{"compound": "NaHSe", "space_group": "R-3m", "method": "HSE06", "computed lowest direct band-gap energy E_dir [eV]": 3.552}
{"compound": "S", "space_group": "C222_1", "system": "+0.75% biaxial strain in the (001) plane", "method": "rMGGAC", "computed lowest direct band-gap energy E_dir [eV]": 2.514}